crystal & space group & case & measured & method & computed energy gap [eV] \\
\hline
CdSnAsSb & R3m, rhombohedral & (11-20) slab, thickness t = 4.4 Å & - & r2SCAN+SOC & 1.01 \\
neptunium & Pnma, orthorhombic & (001) slab, thickness t = 8.3 Å & bulk Np (Pnma): band gap 0 eV (a metal, no gap) & LDA+SOC & 0.00 \\
Ir2PdNi & R-3m, rhombohedral & (11-20) slab, thickness t = 4.0 Å & - & vdW-DF-cx & 0.00 \\
Rb2PdCl3I & Amm2, orthorhombic & - & - & DD-RSH-CAM & 4.33 \\
MgHfPt2Sb2 & I-42d, tetragonal & - & - & DFT-LDA & 0.00 \\
Ti6CoCu5 & Cmm2 & (010) surface, 6.5 Å film & - & hybrid DFT (HSE06) & 0.00 \\
GaIn3P3As & Pm & - & - & M08-SO & 2.46 \\
Ir2Rh3 & P21/m, monoclinic & - & - & HISS+SOC & 0.00 \\
TiNi2Al5 & - & (100) thin film, approximately 8 Å thick, indexed in the ordered unit cell, with Ru on the outermost Al sites & - & DFT (r2SCAN) & 0.00 \\
Ta4WC5 & C2/m, monoclinic & (100) slab, thickness t = 9.0 Å & - & hybrid DFT (HSE06) & 0.00 \\
ScSbSeTe2 & C2/m, monoclinic & atomically thin sheet, thickness 1 layer & - & r2SCAN+D3(BJ) & 1.23 \\
La2Ni2Ga & Cmmm, orthorhombic & (100) slab, thickness t = 3.9 Å & - & hybrid DFT (HSE06) & 0.00 \\
AsSeCl & P63mc, hexagonal & atomically thin sheet, thickness 1 layer & - & r2SCAN+D4 & 1.73 \\
GaAl3N3P & Pm & - & - & hybrid DFT (HSE06) & 0.92 \\
Pt4Au & C2/m, monoclinic & - & - & hybrid DFT (HSE06) & 0.00 \\
Zn2HfO4 & C2/m, monoclinic & - & - & MS-B86bl & 3.06 \\
ZrPdSb & Pnma, orthorhombic & - & - & DFT (r2SCAN) & 0.00 \\
Fe5Ni & - & (010) thin film, ~15 Å thick ({110} of the parent cubic lattice), outermost Fe replaced by Cr & - & hybrid DFT (HSE06) & 0.00 \\
Rb6BiAsS8 & P-43m, cubic & - & - & DFT (r2SCAN) & 1.41 \\
Nb2CoAl3 & P63/mmc, hexagonal & (10-10) slab, thickness t = 13.3 Å & - & DFT (PBEsol) & 0.00 \\
Ti3Mo2Zn & - & (101) thin film, ~9 Å thick ({310} of the parent cubic lattice), outermost Ti replaced by Nb & - & hybrid DFT (HSE06) & 0.00 \\
WSTe & R3m, rhombohedral & atomically thin sheet, 4L & - & HSE06+D3 & 0.92 \\
Mg2Al2Se3Te2 & P-3m1, trigonal & - & - & DFT-LDA & 1.76 \\
TiNb2Si6 & C222, orthorhombic & (001) slab, thickness t = 19.7 Å & - & hybrid DFT (HSE06) & 0.00 \\